Calculated properties

MnBiSbTe4 [R3m, #160], sheet, number of layers: 1; PBE+D3(BJ); E_vac − E_CBM 4.03 eV